Nb3W3PtAl in R3 by SevenNet-l3i5 (machine-learned potential) → frequency of the lowest Γ-point optical mode (negative values denote imaginary frequencies) 70.95 cm-1
YInTaNbO8 in P2 by MACE-MPA-0 (machine-learned potential) → frequency of the lowest Γ-point optical mode (negative values denote imaginary frequencies) 91.28 cm-1
Hf1 O4 Sn1 in I41/a by PBEsol → frequency of the lowest Γ-point optical mode (negative values denote imaginary frequencies) -56.74 cm-1, ε_∞ (isotropic average) 5.077, direction-averaged n(0) 2.253, birefringence Δn (n_e − n_o) -0.098
Na3As-type trisodium antimonide, (0001) plane strained biaxially by -0.8% by RPBE → frequency of the lowest Γ-point optical mode (negative values denote imaginary frequencies) 46.75 cm-1
SrMn2O4 in C2/c by MACE-MPA-0 (machine-learned potential) → frequency of the lowest Γ-point optical mode (negative values denote imaginary frequencies) -71.45 cm-1
ordered Sn0.25Ge0.75 in P63mc, (0001) plane strained biaxially by -0.5% by GFN1-xTB (tight binding) → frequency of the lowest Γ-point optical mode (negative values denote imaginary frequencies) 26.16 cm-1
MgZrN2 in R-3m by PBEsol → frequency of the lowest Γ-point optical mode (negative values denote imaginary frequencies) 169.3 cm-1, ε_∞ (isotropic average) 8.819, direction-averaged n(0) 2.970, birefringence Δn (n_e − n_o) -0.461
HfS2, sheet by PBE+D3(BJ) → frequency of the lowest Γ-point optical mode (negative values denote imaginary frequencies) 145.4 cm-1
Ga2 In2 N1 Sb3 in R3m by PET-OMAD-S (machine-learned potential) → frequency of the lowest Γ-point optical mode (negative values denote imaginary frequencies) -93.02 cm-1
Ca1 Hf2 O6 Sn1 in Amm2 by r2SCAN → frequency of the lowest Γ-point optical mode (negative values denote imaginary frequencies) -102.9 cm-1
Ga1 In2 Sb3 in Imm2 by PBEsol → frequency of the lowest Γ-point optical mode (negative values denote imaginary frequencies) 39.21 cm-1
ordered Sc0.5In0.5N in P3m1 by PBE → frequency of the lowest Γ-point optical mode (negative values denote imaginary frequencies) 119.2 cm-1, ε_∞ (isotropic average) 6.950
Au5 Sr1 in P6/mmm by r2SCAN → frequency of the lowest Γ-point optical mode (negative values denote imaginary frequencies) 42.19 cm-1
CdGeNBi in P3m1 by PBE → frequency of the lowest Γ-point optical mode (negative values denote imaginary frequencies) 48.85 cm-1
Ga4TeSeS2 in P3m1 by PBE+D3(BJ) → frequency of the lowest Γ-point optical mode (negative values denote imaginary frequencies) 20.80 cm-1
ZrTiPd2Sn2 in P-4m2 by PBE → frequency of the lowest Γ-point optical mode (negative values denote imaginary frequencies) 95.27 cm-1
half-Heusler MgNiBi in F-43m by LDA → frequency of the lowest Γ-point optical mode (negative values denote imaginary frequencies) 163.8 cm-1
Cl1 P1 Zr1 in P3m1 by PET-OMAD-S+D3(BJ) (machine-learned potential) → frequency of the lowest Γ-point optical mode (negative values denote imaginary frequencies) 145.1 cm-1
β-cristobalite silicon dioxide in I-42d by PBE → frequency of the lowest Γ-point optical mode (negative values denote imaginary frequencies) 123.5 cm-1, ε_∞ (isotropic average) 2.199; vs lab value: SiO2 (amorphous): electronic permittivity 2.25
ordered Cs0.5Rb0.5Cl4 in Pc by PET-OMat-S (machine-learned potential) → frequency of the lowest Γ-point optical mode (negative values denote imaginary frequencies) 11.98 cm-1
orthorhombic germanium monoselenide by LDA → frequency of the lowest Γ-point optical mode (negative values denote imaginary frequencies) 30.84 cm-1
ordered Cd0.5Zn0.5Se in P63mc, (0001) plane strained biaxially by +1.5% by PBEsol → frequency of the lowest Γ-point optical mode (negative values denote imaginary frequencies) 29.89 cm-1
alpha-zirconium by MACE-MPA-0 (machine-learned potential) → frequency of the lowest Γ-point optical mode (negative values denote imaginary frequencies) 63.62 cm-1
Co1 Fe1 Ni1 in Pmm2 by SevenNet-l3i5 (machine-learned potential) → frequency of the lowest Γ-point optical mode (negative values denote imaginary frequencies) 77.74 cm-1
Au1 Bi1 Se2 in R-3m by PET-OMat-S (machine-learned potential) → frequency of the lowest Γ-point optical mode (negative values denote imaginary frequencies) 45.01 cm-1
ordered Sn0.25Si0.25Ge0.5 in P3m1 by rVV10 → frequency of the lowest Γ-point optical mode (negative values denote imaginary frequencies) 46.21 cm-1
MnFeSi in P63/mmc by MACE-MPA-0 (machine-learned potential) → frequency of the lowest Γ-point optical mode (negative values denote imaginary frequencies) -149.7 cm-1
Ge1 In4 O8 in C2/m by MACE-MPA-0 (machine-learned potential) → frequency of the lowest Γ-point optical mode (negative values denote imaginary frequencies) -49.84 cm-1
Ag2 Hg1 Se4 Sn1 in I-42m by MACE-MPA-0 (machine-learned potential) → frequency of the lowest Γ-point optical mode (negative values denote imaginary frequencies) 23.18 cm-1
ordered Sn0.125Si0.375Ge0.5 in Pmm2 by PET-OMat-S (machine-learned potential) → frequency of the lowest Γ-point optical mode (negative values denote imaginary frequencies) 58.41 cm-1
Bi1 Cl6 Cs1 Rb1 Tl1 in F-43m by rev-vdW-DF2 → frequency of the lowest Γ-point optical mode (negative values denote imaginary frequencies) -54.00 cm-1
CuAlTe2 (copper aluminum telluride) in P3m1, pressure: 6 GPa by MACE-MPA-0 (machine-learned potential) → frequency of the lowest Γ-point optical mode (negative values denote imaginary frequencies) 31.12 cm-1